α-Al2O3 (R-3c, no. 167), H–H complex (H_i–H_i), charge +1, spin 1/2, about C1 symmetry, nucleus: O with 4 Al at 1.88 to 2.01 Å and 1 H at 1.93 Å, 1.93 Å from the atom with the most spin; DFT-HSE06 (remark: this charge is never the stable one); ¹⁷O isotropic hyperfine coupling constant -36.6 MHz; ¹⁷O anisotropic hfi parameter (A∥ − a)/2 -11.3 MHz; ¹⁷O quadrupolar coupling constant C_Q 2.17 MHz; electric field gradient asymmetry parameter 0.68; site spin magnetisation (Voronoi-cell integration) 0.062 electrons; l = 0 projected spin population in the atom's PAW sphere 0.004 electrons
monoclinic ZrO2 (P21/c, no. 14), Zr-site Ti (TiZr), charge +2, spin 1, about C1 symmetry, nucleus: O with 3 Zr at 2.04 to 2.16 Å, 2.78 Å from the atom with the most spin; DD-PBE0 on HSE06 geometries (remark: a lower, rearranged state exists); ¹⁷O isotropic hyperfine coupling constant -2.42 MHz; ¹⁷O anisotropic hfi parameter (A∥ − a)/2 -2.86 MHz; ¹⁷O quadrupolar coupling constant C_Q 0.77 MHz; site spin magnetisation (Voronoi-cell integration) 0.032 electrons
monoclinic HfO2, Hf-site Al (AlHf), charge 0, spin 1/2, about C1 symmetry, nucleus: O with 1 Al at 1.93 Å and 2 Hf at 2.02 to 2.04 Å, 2.66 Å from the atom with the most spin; r2SCAN on HSE06 geometries (remark: a lower, rearranged state exists; in a test radical the isotropic part was over 25% off the all-electron value); ¹⁷O isotropic hyperfine coupling constant -4.13 MHz; ¹⁷O anisotropic hfi parameter (A∥ − a)/2 -6.03 MHz
low quartz (SiO2), As–F complex (AsSi–FO), charge -1, spin 1/2, about C1 symmetry, nucleus: O with 2 Si at 1.60 to 1.61 Å, 3.45 Å from the atom with the most spin; DFT-HSE06 (remark: this charge is never the stable one); ¹⁷O isotropic hyperfine coupling constant -9.04 MHz; ¹⁷O anisotropic hfi parameter (A∥ − a)/2 -0.91 MHz; ¹⁷O quadrupolar coupling constant C_Q -5.35 MHz; electric field gradient asymmetry parameter 0.18; site spin magnetisation (Voronoi-cell integration) 0.018 electrons; l = 0 projected spin population in the atom's PAW sphere 0.001 electrons
wurtzite ZnO (P63mc), Sn on Zn's site, charge +1, spin 1/2, about C3v symmetry, nucleus: O with 4 Zn at 1.97 to 2.02 Å, 3.17 Å from the atom with the most spin; r2SCAN on HSE06 geometries (remark: probably depends on the cell's size; in a test radical the isotropic part was over 25% off the all-electron value); ¹⁷O isotropic hyperfine coupling constant -27.3 MHz; ¹⁷O anisotropic hfi parameter (A∥ − a)/2 -1.39 MHz
InGaZnO4 (P2/m), Zn on Ga's site, Ga and Zn ordered in rows, charge +1, spin 1, about Cs symmetry, nucleus: O with 2 Ga at 1.91 to 2.15 Å and 2 Zn at 1.97 to 2.01 Å, 2.61 Å from the atom with the most spin, mean of 2 alike; DD-PBE0 on HSE06 geometries; ¹⁷O isotropic hyperfine coupling constant -7.18 MHz; ¹⁷O anisotropic hfi parameter (A∥ − a)/2 -7.24 MHz; site spin magnetisation (Voronoi-cell integration) 0.082 electrons
HfZrO4 (Pc, no. 7), Hf-site Cu (CuHf), polar orthorhombic phase, Hf and Zr in alternate (001) planes, charge +2, spin 3/2, about C1 symmetry, nucleus: O with 2 Hf at 2.08 to 2.16 Å, 1 Zr at 2.24 Å and 1 O at 2.31 Å, 5.03 Å from the atom with the most spin; DD-PBE0 on HSE06 geometries (remark: a lower, rearranged state exists); ¹⁷O isotropic hyperfine coupling constant -15.6 MHz; ¹⁷O anisotropic hfi parameter (A∥ − a)/2 -15.4 MHz; ¹⁷O quadrupolar coupling constant C_Q -3.34 MHz; site spin magnetisation (Voronoi-cell integration) 0.276 electrons
β-Ga2O3 (C2/m), Mg on Ga's site, charge 0, spin 1/2, on the Ga site with 6 O at a mean 2.00 Å, about C1 symmetry, nucleus: O with 2 Ga at 1.92 to 2.09 Å and 1 Mg at 2.15 Å, with the most spin; DD-PBE0 on HSE06 geometries; ¹⁷O isotropic hyperfine coupling constant -53.4 MHz; ¹⁷O anisotropic hfi parameter (A∥ − a)/2 -131 MHz; ¹⁷O quadrupolar coupling constant C_Q -14.3 MHz; site spin magnetisation (Voronoi-cell integration) 0.888 electrons
rutile SnO2, O-site N (NO), charge 0, spin 1/2, about C2v symmetry, nucleus: O with 3 Sn at 2.04 to 2.08 Å, 2.66 Å from the atom with the most spin; PBEsol on HSE06 geometries; ¹⁷O isotropic hyperfine coupling constant 5.25 MHz; ¹⁷O anisotropic hfi parameter (A∥ − a)/2 -2.13 MHz; ¹⁷O quadrupolar coupling constant C_Q 5.99 MHz; site spin magnetisation (Voronoi-cell integration) 0.007 electrons